Computed values

* ordered In<sub>0.25</sub>Ga<sub>0.75</sub>As<sub>0.5</sub>Sb<sub>0.5</sub> (space group Fmm2): B3LYP (remark: doubtful: it includes the strain energy of another functional's geometry) mixing energy relative to In<sub>2</sub>AsSb and Ga<sub>2</sub>AsSb in the P-4m2 structure 8.529 meV/atom